Computed values

a-InGaZnO4 (cooling rate 270 K/ps), O atom (bonded to 2 In and 1 Ga; 2.80 Å from the defect) at an O vacancy holding one H (charge -1; as H on metal; the missing O was bonded to 2 In and 1 Ga; nearest metals In at 1.8 Å, Ga at 2.1 Å, In at 2.4 Å, In at 3.5 Å and Ga at 3.5 Å) / DFT-r2SCAN (remark: such values missed their lab check; a learned potential made the glass; it may ionize in a larger cell; metals trap two of the electrons, and in HSE06 such forms are almost never as stable as charge +1) / ¹⁷O quadrupole coupling constant (C_Q) 5.92 MHz / quadrupolar asymmetry parameter ηQ 0.56
BuPO3H2 adsorbed on α-cristobalite SiO2(101) with 2.4 OSiMe3 and 2.4 OH per nm², molecular adsorbate, areal density 0.61 nm⁻² / HSE06-D3//r2SCAN+rVV10 (remark: not checked against measurements; distant slab atoms move, so it may depend on the cell's size; one of several forms of this termination) / E_slab+ads − E_slab − E_ads,free -1.30 eV
a single Ru adatom at a B step (with a triangular microfacet), with Ag in every third site of its edge, of Ru(0001) / DFT-PBEsol (remark: the adatom is metastable, as it's lower once it enters or rearranges the surface; functionals disagree on its spin; the added element's arrangement is assumed) / dNN(Ru) at the step foot 2.47 Å / Bader charge at the step's foot -0.06 e / magnitude of the Hirshfeld spin moment at the step's foot 0.00 Bohr magnetons
amorphous HfO2 with 6.7 OH per 100 Å² of surface, reaction HfCl4 → HfCl3* + Cl* at a full inhibitor layer of hexanethiol (bound by HexSH + OH* → C6H13S* + H2O; 4.2 per nm²), less one molecule per cell,, lateral cell area 1.19 nm², under 10 Pa of gas / transition-state theory on ωB97M-V//r2SCAN+rVV10 (remark: not checked against measurements; an unconfirmed saddle; one patch of a glass that a learned potential made; the product can fall back, so it assumes a further step that takes 1 s; with estimated vibrations) / log₁₀ of the net reaction rate per surface site (s⁻¹) at 150 °C, side reactions ignored -9.2 / log₁₀ of the net reaction rate per surface site (s⁻¹) at 250 °C, side reactions ignored -7.4 / log₁₀ of the net reaction rate per surface site (s⁻¹) at 350 °C, side reactions ignored -6.1